Calculated properties

Within DFT-r2SCAN, FrFeCoAs$_2$ (space group No. 129) is found to have a density of 6.91 g/cc, a decomposition energy (negative if stable) of 61 meV atom⁻¹ and a DOS(E$_F$) of 0.53 per eV per atom. Within r2SCAN+D4, COS (space group No. 160) is found to have a density of 1.58 g/cc and a decomposition energy (negative if stable) of 158 meV atom⁻¹. Within DFT-PBE, BaNiO3 (space group Pnma) is found to have a density of 5.88 g/cc and a crystal binding energy relative to isolated atoms of 4.90 eV/atom. Within r2SCAN+rVV10, SbSBr (space group No. 62) is found to have a density of 4.83 g/cc, a decomposition energy (negative if stable) of -46 meV atom⁻¹ and a crystal binding energy relative to isolated atoms of 2.97 eV/atom. Experimentally, it has a density of 4.94 g/cm³ (298 K, X-ray). Mg$_2$CdBi$_2$ (space group No. 160) was studied in DFT-r2SCAN, where its density equals 5.98 g/cc, its crystal binding energy relative to isolated atoms equals 1.95 eV/atom and its DOS(E$_F$) equals 0.096 per eV per atom. BeGa2S4 (space group I-4) was studied in DFT-r2SCAN, where its density equals 3.42 g/cc, its decomposition energy (negative if stable) equals 6 meV atom⁻¹ and its crystal binding energy relative to isolated atoms equals 3.98 eV/atom. triclinic ScAl(SH)2S2 (space group P1) was studied in r2SCAN+rVV10, where its density equals 2.19 g/cc, its decomposition energy (negative if stable) equals 35 meV atom⁻¹ and its crystal binding energy relative to isolated atoms equals 4.23 eV/atom. Within r2SCAN+rVV10, KNiP (space group P4/nmm) is found to have a density of 2.82 g/cc, a crystal binding energy relative to isolated atoms of 3.62 eV/atom and a DOS(E$_F$) of 0.71 per eV per atom.